Simulation summary

* InMnPt2 (space group Pmmn): r2SCAN EFG V_zz (Pt) -8.54 ×10²¹ V/m², asymmetry parameter of the electric field gradient at Pt 0.39
* Au3PtSc4 (space group Pmm2): r2SCAN EFG V_zz (Pt) -14.1 ×10²¹ V/m², asymmetry parameter of the electric field gradient at Pt 0.88